trigonal ZnSbAs (space group P3m1, No. 156), -3% biaxial strain in the (0001) plane
functional: DFT-r2SCAN
εzz (z normal to the (0001) plane): 2.869 %

rhombohedral Be2BO3H (space group R-3c, No. 167), +3% biaxial strain in the (0001) plane
functional: DFT-HSE06
εzz (z normal to the (0001) plane): -2.276 %

trigonal Sn3Nb2SSe9 (space group P3m1, No. 156), +4.5% biaxial strain in the (0001) plane
functional: r2SCAN+rVV10
εzz (z normal to the (0001) plane): -3.344 %

rhombohedral Al2In3N2P3 (space group R3m, No. 160), -1% biaxial strain in the (0001) plane
functional: DFT-r2SCAN
εzz (z normal to the (0001) plane): 0.553 %

rhombohedral CdPbSTe (space group R3m, No. 160), -3% biaxial strain in the (0001) plane
functional: DFT-HSE06
εzz (z normal to the (0001) plane): 2.977 %

hexagonal WZrN2 (space group P-6, No. 174), -3% biaxial strain in the (0001) plane
functional: DFT-r2SCAN
εzz (z normal to the (0001) plane): 1.803 %

trigonal Bi5SbS4Te5 (space group P3m1, No. 156), +2% biaxial strain in the (0001) plane
functional: HSE06+D3
εzz (z normal to the (0001) plane): -2.134 %

6H hexagonal perovskite Ta2SrBa3O9, +2.4% biaxial strain in the (0001) plane
functional: DFT-HSE06
εzz (z normal to the (0001) plane): -2.793 %